Computed values

crystal & space group & system & method & remark & result \\
\hline
the gas-phase ion-pair formation e⁻ + C2F5Br → CF3CFBr⁺ + F⁻ + e⁻ & - & parent molecule: bromopentafluoroethane & B2GP-PLYP-D3(BJ)//ωB97X-D3(BJ) & not checked against measurements & minimum energy thermochemically required for the reaction at 0 K 10.29 eV \\
polar orthorhombic (Pca21) ZrO2 with Sc on 3.12% of the cation sites and V on 3.12% of the cation sites & - & stress-free, one quasi-random Zr30ScVO64 cell & PBEsol & not checked against measurements & unit-cell edge length a 5.265 Å; unit-cell parameter b 5.040 Å; unit-cell parameter c 5.065 Å \\
the gas-phase reaction ZnMe(CH2tBu) → ZnMe + CH2tBu & - & - & PBE0-D3(BJ) & - & Zn-C bond length to the leaving ligand in the reactant 1.941 Å; total WMBO to the leaving ligand 0.54; relaxed force constant of the bond that breaks 218 N/m; sum of Bader atomic charges over the leaving ligand in the reactant -0.40 e; unrelaxed electronic dissociation energy 331 kJ/mol \\
amorphous mixed oxide of indium, gallium and zinc in the atomic proportions 1:2:1 & - & Zn atom (bonded to 4 O; 3.55 Å from the defect) at an O vacancy holding one H (charge +1; as H on metal; the missing O was bonded to 1 In, 1 Ga and 1 Zn; nearest metals Ga at 1.8 Å, In at 2.1 Å, Zn at 2.5 Å, Ga at 2.8 Å and Zn at 3.4 Å) & r2SCAN & such values missed their lab check; a learned potential made the glass & ⁶⁷Zn quadrupolar coupling constant C_Q 28.8 MHz; asymmetry parameter η of the electric field gradient tensor 0.33 \\
Pmmn Cu3Al(100) with one adsorbed Cl atom per cell & - & 92 Å² surface cell, with the a axis shorter than b & r2SCAN & not checked against measurements & fraction of reflected electrons with conserved in-plane wavevector 0.77; interband share of electron reflection 0.30 \\
polar Pca2₁ phase of HfO2 with 3.12 cat.% Al and F on 1.56% of anion sites & - & stress-free, one quasi-random Hf31AlO63F cell, uniform polarization reversal with the polar and spacer layers swapping roles & HSE06 on r²SCAN+rVV10 geometries & not checked against measurements; may be too low, as this method's own top may lie elsewhere & polarisation switching barrier 38.3 meV per formula unit \\
Pt5TlP & P4/mmm & r2SCAN structure & LAK + Boltzmann transport with a constant mean free path & not checked against measurements & relative resistivity change in a transverse magnetic field (orbital effect, averaged over three axes, B times mean free path of 100 T nm) 1.1 %; relative resistivity change in a transverse magnetic field (orbital effect, averaged over three axes, B times mean free path of 1000 T nm) 41 %; orbital Δρ∥/ρ0 averaged over three axes at Bℓ = 100 T·nm 0.36 %; orbital Δρ∥/ρ0 averaged over three axes at Bℓ = 1000 T·nm 9.8 % \\
the gas-phase dissociative ionization e⁻ + ZnClI → ZnI + Cl⁺ + 2 e⁻ & - & - & ωB97M-V//ωB97X-D3(BJ) & not checked against measurements & minimum energy thermochemically required for the reaction at 0 K 17.32 eV \\
elementary step CH3CCH* + O* → CH3CC* + OH* on Mo(321) & - & - & optB88-vdW//rev-vdW-DF2 & not checked against measurements & energy change of the surface reaction, each species adsorbed on its own 0.49 eV \\
single Y adatom on suspended graphene containing a divacancy with its 4 edge atoms alternately replaced by N and O & - & - & HSE06+rVV10 on r²SCAN+rVV10 geometries & the same calculation in r2SCAN+rVV10 missed its lab check & adsorption energy at the most stable site, relative to the isolated atom (positive = bound) 6.32 eV; energy at the penetration transition state, referenced to the free atom -4.35 eV; ΔE at the most stable site, relative to an adatom on the defect-free sheet -4.63 eV; energy difference between the penetration transition state and an adatom on the pristine sheet, positive if the transition state is higher -2.66 eV \\
monoclinic HfO2 & P2_1/c & Mn substituting for Hf (Mn_Hf), charge +2, spin 5/2, about C1 symmetry, nucleus: O with 3 Hf at 2.05 to 2.12 Å, 5.23 Å from the atom with the most spin & HSE06 & - & l = 1 component of the spin population in the atom's PAW sphere 0.079 electrons \\
La2TeI2 & R-3m & r2SCAN structure & LAK + Boltzmann transport with a constant mean free path & the same calculation in r2SCAN missed its lab check; without dispersion, so weakly bound layers or chains may lie too far apart; the mean Hall coefficient's sign depends on the scattering that is assumed; so anisotropic that a polycrystal's value can lie far from the mean; numerically unsure, as it hardly conducts in one direction & ordinary RH at 295 K (H ∥ a, low-field limit, negative if electron-like) -20.7 ×10⁻¹⁰ m³/C; RH (ordinary, B → 0, B ∥ c, T = 295 K, negative if electron-like) -8.71 ×10⁻¹⁰ m³/C; direction-averaged initial slope dρ_H/dB of the ordinary Hall resistivity at 295 K (negative if electron-like) -16.7 ×10⁻¹⁰ m³/C \\
gaseous InMe2(hfac)⁺ & - & doublet, cation of: (hexafluoroacetylacetonato)dimethylindium & ωB97X-D3(BJ) & - & O-In-O bond angle 87 deg \\
β-Si3N4(0001) with 6.0 NH2/nm² and 6.0 NH/nm² & - & gain peak (mostly the bend of NH bonded to two Si) in the infrared difference spectrum (after less before, reacting groups only, field normal to the surface, 20 cm-1 line width) of the step N-H* + SiMe3Cl → N-SiMe2Cl* + CH4, 1.5 nm² cell & r²SCAN+rVV10 & such values missed their lab check in r2SCAN+rVV10; the product may have lower forms & harmonic wavenumber 1288 cm-1 \\
reaction Si2H6* → 2 SiH3* on Si-terminated C54-TiSi2(111) precovered with 3.7 N(CH3)2 per nm² & - & 1.36 nm² cell & rev-vdW-DF2 & this method missed its lab check on clean surfaces' barriers; the layer rearranges into a higher form than its reference, and a lower one may exist & Ea,rev (from separately adsorbed products) 0.87 eV; transition-state energy referenced to the vapor-phase reactant 0.46 eV \\
clean GaN(0001) 2x2, Ga adatom model & - & neutral Ca atom on Ga's site, 1.05 nm² cell & r²SCAN+rVV10 & includes a rearrangement of the surface; the dopant has lost some of that site's bonds; the polar slab has an unscreened field & Bader charge of the Ca atom (in an adatom's place) 1.26 e \\
gaseous Fe(O2CH) & - & name: (formato)iron & ωB97M-V//ωB97X-D3(BJ) & - & Fe-centred 4s character of the orbital holding the additional electron in the structurally relaxed anion 63 %; Fe-centred 3d character of the orbital holding the additional electron in the structurally relaxed anion 25 %; proportion of the added electron's orbital lying outside the occupied shells of the free atoms at the optimized anion geometry 7 %; excess-electron orbital RMS radius (optimised anion) 1.9 Å \\
gaseous W(CO)5(PEt3) & - & - & ωB97M-V//PBE0-D3(BJ) & - & ground-state spin multiplicity 1 \\
methylated a-SiO2 slab modeling SiOCH, bearing 2.8 Si-CH3 groups and 1.4 OH groups per nm² & - & reaction O-[C10H23Si]* + Ru(EtCp)2 → O-Ru(EtCp)* + [C10H23Si]EtCp (Ru(EtCp)2 = bis(ethylcyclopentadienyl)ruthenium) at a full inhibitor layer of (dimethylamino)dimethyl(octyl)silane (bound by SiMe2(nOct)(NMe2) + H* → SiC10H23* + C2H7N; 0.7 per nm²), 1.45 nm² cell & HSE06-D3(BJ)//r²SCAN+rVV10 & not checked against measurements; a higher saddle may lie on the way; from a constrained structure, not a true saddle; one patch of a glass that a learned potential made; the slab may have a lower form & ΔETS (vs. separated reactants) 3.06 eV; ΔE‡ (from the adsorbed state) 3.79 eV \\
the gas-phase dissociation Me2SO → CH3S(O)CH2 + H & - & parent molecule: dimethyl sulfoxide & PBE0-D3(BJ)//ωB97X-D3(BJ) & not checked against measurements & BDE(0 K) 4.15 eV \\
In-substituted Al0.75Sc0.25N in the rocksalt structure (In cation-site fraction 2.08%) & - & stress-free, one quasi-random Al35Sc12InN48 cell & r²SCAN+rVV10 & - & effective coordination number (ECN) of Al 5.9; mean Al bond length 2.059 Å; effective coordination number (ECN) of Sc 5.9; mean Sc bond length 2.156 Å; effective coordination number (ECN) of In 5.9; mean In bond length 2.183 Å \\
bare W(110) slab & - & HfCl4 adsorbed on a full inhibitor layer of trimethoxy(propyl)silane (bound by Si(nPr)(OMe)3 → SiC5H13O2* + CH2O* + ½ H2; 2.0 per nm²), 1.48 nm² cell, gas at 10 Pa & transition-state theory on optB88-vdW//r²SCAN+rVV10 & not checked against measurements; with estimated vibrations & log₁₀ of the equilibrium fractional surface coverage of the undissociated molecule at 250 °C, reactions excluded 0.0 \\
Si(100)-2×1 saturated with one OH and one H per dimer (OH groups aligned on one side of the row) & - & band of the O-H stretch of OH bonded to Si (3 modes per cell) at the reacting site before the step O-H* + HfCl4 → O-HfCl3* + HCl, 1.2 nm² cell & PBEsol & not checked against measurements & IR intensity per cell from the dynamic dipole normal to the surface 53 km/mol \\
reaction Ti(N(CH3)2)(NH2)(Cp)* → Ti(N(CH3)2)(Cp)* + NH2* on N/Ti-terminated TiN(100) & - & - & r²SCAN+rVV10//rev-vdW-DF2 & the same calculation in rev-vdW-DF2 missed its lab check & forward activation barrier from the adsorbed reactant 1.28 eV \\